DFT results

| Formula | Space group | Functional | Theoretical band gap [eV] |
|---|---|---|---|
| NpRb2S4Y | P2/m | HSE06 | 2.02 |
| AlO2SY | P4mm | HSE06 | 4.67 |